{"formula": "rutile-type ruthenium dioxide", "observed": "density 6.97 g/cm³ (rutile), cohesive energy 5.02 eV per atom (heats of formation)", "xc": "r²SCAN", "volumetric mass density [g cm⁻³]": 7.03, "energy relative to competing phases [meV atom⁻¹]": -208, "cohesive energy of the solid [eV atom⁻¹]": 5.19, "N(E_F) [per eV per atom]": 0.38}
{"formula": "RbKAgPS4", "sg": "No. 82", "xc": "r²SCAN", "volumetric mass density [g cm⁻³]": 3.06}